Calculated properties

vdW-DF2 run on (110) Cr3Pd7 surface (C2/m), d_slab = 14.9 Å (remark: not the ground state) finished: average DOS within approximately ±0.2 eV of the Fermi level = 1.168 states/eV per atom, spin polarization near the Fermi level = 65.55 %, largest local spin magnetic moment μ_spin = 3.433 Bohr magnetons
r2SCAN run on (001) RuBiO4 surface (P2_1/c), d_slab = 3.7 Å (remark: doubtful) finished: average DOS within approximately ±0.2 eV of the Fermi level = 0.383 states/eV per atom
r2SCAN+SOC run on (101) Ti2NbRu3 surface (P4/mmm), d_slab = 8.7 Å finished: average DOS within approximately ±0.2 eV of the Fermi level = 0.641 states/eV per atom
r2SCAN+SOC run on TaPt (Pmma), (001) surface, 9.9 Å film finished: average DOS within approximately ±0.2 eV of the Fermi level = 0.820 states/eV per atom
PBEsol+SOC run on (110) CoPt2 surface (I4_1/amd), d_slab = 4.0 Å finished: average DOS within approximately ±0.2 eV of the Fermi level = 1.390 states/eV per atom, largest local spin magnetic moment μ_spin = 2.057 Bohr magnetons, magnitude of the largest atomic orbital magnetic moment = 0.104 Bohr magnetons
optPBE-vdW run on (10-10) La2RuIr3 surface (P6_3/mmc), d_slab = 14.1 Å finished: average DOS within approximately ±0.2 eV of the Fermi level = 0.904 states/eV per atom
r2SCAN run on (001) Mg8AuAl2 surface (Immm), d_slab = 14.3 Å (remark: doubtful) finished: average DOS within approximately ±0.2 eV of the Fermi level = 0.376 states/eV per atom
r2SCAN+D3(BJ)-ATM run on (100) Zr2PdH2 surface (I4/mmm), d_slab = 6.3 Å finished: average DOS within approximately ±0.2 eV of the Fermi level = 0.644 states/eV per atom
HSE06 run on CaNi3Sb2 (C2/m), (100) surface, 21.3 Å film finished: average DOS within approximately ±0.2 eV of the Fermi level = 0.456 states/eV per atom
HSE06 run on (10-11) YCr6Ge6 surface (P6/mmm), d_slab = 11.6 Å finished: average DOS within approximately ±0.2 eV of the Fermi level = 0.413 states/eV per atom
PBEsol run on (001) Nb5Ru6Pt surface (Immm), d_slab = 19.0 Å finished: average DOS within approximately ±0.2 eV of the Fermi level = 0.713 states/eV per atom
HSE06 run on (10-11) AlB2-type zirconium diboride surface (P6/mmm), d_slab = 6.5 Å finished: average DOS within approximately ±0.2 eV of the Fermi level = 0.233 states/eV per atom
optPBE-vdW run on (010) Sc7Co2Se2 surface (Imm2), d_slab = 20.7 Å finished: average DOS within approximately ±0.2 eV of the Fermi level = 0.962 states/eV per atom
PBEsol run on (110) MgAg8Sn2 surface (C2/m), d_slab = 11.8 Å finished: average DOS within approximately ±0.2 eV of the Fermi level = 0.343 states/eV per atom
PBEsol run on SrNi2Ge (R-3m), (11-20) surface, 8.2 Å film finished: average DOS within approximately ±0.2 eV of the Fermi level = 0.777 states/eV per atom
PBEsol+D3(BJ) run on Ge3Se4 (C2/m) finished: average DOS within approximately ±0.2 eV of the Fermi level = 0.367 states/eV per atom